Calculated properties

Compound; System; Functional; Remark; Gibbs energy of reaction at 25 °C [kJ/mol]
the aqueous reaction H2O + SiF3(SiH2OH) → SiHF3 + SiH2(OH)2; undissociated molecules at 1 mol/L in pure water, no explicit solvent; PBE0-D3(BJ)/SMD//B3LYP-D4; checked against only a few measurements; -110.0